crystal; theory; remark; energy of dissociation at 0 K [eV]
Br loss from FeOBr⁺ to give FeO⁺ in the gas phase; ωB97M-V//ωB97X-D3(BJ); "not checked against measurements; the double hybrid and the other functionals disagree"; 1.67